Crystal & Space group & Theory & Nearest neighbours (Eu–S) [Å] & Nearest neighbours (Na–S) [Å] \\
\hline
NaEuS2 & R-3m & r2SCAN meta-GGA & 2.81 & 2.95 \\